Calculated properties

TiN/o-ZrO₂/TiN stack in short circuit ((001)-oriented Pca2_1 film, Ti-terminated (111) electrodes), 8 cation planes thick, rock-salt TiN strained to fit the film, abrupt single-domain model, polarization counted from cubic fluorite, with 1/2 O added and 1/2 H added for each outermost cation at its top interface, polarized toward the top interface, planes counted from the interface that the polarization points away from by r2SCAN+rVV10 (remark: not checked against measurements) → out-of-plane polar cation–anion displacement in cation layer 8 -0.02 Å